First-principles data

Within DD-PBE0 on HSE06 geometries, As on N's site next to Mg on Ga's site in wurtzite GaN [P63mc] (charge 0, spin 1/2, about C3v symmetry, nucleus: Ga with 4 N at 1.91 to 1.96 Å, 3.7 Å from the atom with the most spin, mean of 6 alike) is found to have a ⁶⁹Ga quadrupole coupling constant of -11.6 MHz and a spin density integrated over the atom's Voronoi cell of -0.001 electrons.